## PtNi2S (space group I4/mmm)
r2SCAN meta-GGA results
remark: the magnetic order is undecided
largest atomic moment: 0.55 μB
magnetisation: 0.00 T
size of the spin polarisation at Fermi level: 0.00 %
lead of parallel spins over the best other order: -1 meV per magnetic atom

## MAX-phase Nb2GeC, (10-12) face
r²SCAN+rVV10 results
surface energy: 2.50 J/m2

## In2SbAs (space group P212121)
r²SCAN+rVV10 results
shear modulus: 21 GPa
Young's modulus: 50 GPa

## WKO3 (space group Pm-3m), neutral O-site vacancy, O-rich growth conditions
r2SCAN meta-GGA results
defect formation energy: 6.64 eV

## Pb3Ca (space group Pm-3m), (1 1 0) face
r2SCAN meta-GGA results
work function: 3.61 eV

## Ti2ZrSc4N8 (space group Immm)
r2SCAN meta-GGA results
volume: 11.5 Å³/atom

## DyLiTe2 (space group R-3m)
HSE06 hybrid DFT results
remark: 4f levels left out
calculated band gap: 1.53 eV

## NbO5As (space group P4/n), (0 0 1) face
r²SCAN+rVV10 results
semilocal ionisation energy: 9.56 eV
semilocal electron affinity: 5.95 eV

## Na7C18(BH4)3 (space group P3m1)
r²SCAN+rVV10 results
bulk modulus: 76 GPa

## AlRe3ZrSc (space group P63mc)
GGA-PBEsol results
calculated band gap: 0.00 eV

## AlPd6Ta (space group P63/mmc)
r2SCAN meta-GGA results
net moment: 0.00 μB/atom

## Mn5Si3B (space group P-62m), (11-22) face
RPBE results
adsorption energy of O by RPBE: -1.35 eV
adsorption energy of C by RPBE: 1.85 eV
adsorption energy of C less that of O by RPBE: 3.20 eV

## Bi3AlBa3 (space group Cmce)
r²SCAN+rVV10 results
net moment: 0.00 μB/atom

## RuMo15W16 (space group Cm)
r2SCAN meta-GGA results
energy of formation: 0.03 eV/atom

## NbSbS2 (space group R-3m)
r²SCAN+rVV10 results
density: 5.16 g/cm³
energy above competing phases: 70 meV/atom
cohesive energy: 4.78 eV/atom
states at Fermi level: 0.56 per eV per atom

## RuZn8Mg31O40 (space group Cmmm)
r2SCAN meta-GGA results
calculated band gap: 1.42 eV

## In4Pt9Sc (space group P63/mmc), (10-12) face
r2SCAN meta-GGA results
surface energy: 1.53 J/m2

## W2Sr3O9 (space group C2/c)
a search for surface states (r²SCAN) results
remark: may differ on a face or cut of like energy
calculated semilocal surface band gap: 3.31 eV

## Al5BeZn5Mg4Li4NaTe20 (space group I-4)
r2SCAN meta-GGA results
energy of formation: -0.78 eV/atom

## Al7Ag5Ba (space group Imm2), (1 0 1) face
r2SCAN meta-GGA results
adsorption energy of whole NH3 in r2SCAN: -0.83 eV

## Ba3W2O9 (space group R-3c)
r2SCAN meta-GGA results
energy of formation: -2.92 eV/atom

## V2CrScO6 (space group R3), ion: Cu, by: interstitial, directions: 1
HSE06 (on a learned potential's structures, which DFT didn't relax again where its forces were small, with any size correction from that potential's own relaxations, and in HSE06's lattice) results
migration barrier for interstitial Cu along the easiest path, by HSE06: 1.10 eV

## Fe3Mn2 (space group C2/c)
r2SCAN meta-GGA results
elongation of the equilibrium shape: 1.03
flatness of the equilibrium shape: 1.07
mean surface energy of the equilibrium shape: 1.92 J/m²
formation energy of a 5 nm particle: 0.375 eV per atom
sphericity of the equilibrium shape: 0.95

## Mo3SClF23 (space group I4mm)
optB86b-vdW results
density: 2.58 g/cm³
energy above competing phases: 36 meV/atom